DFT results

formula & symmetry & system & method & calculated bandgap [eV] & observed \\
\hline
CdHgSTe & R3m & - & r2SCAN+D4 & 0.0 & - \\
AlCu (10-11) surface & R-3m & film thickness 9.6 Å & r2SCAN & 0.0 & bulk AlCu (C2/m): band gap = 0 eV (metallic, no gap) \\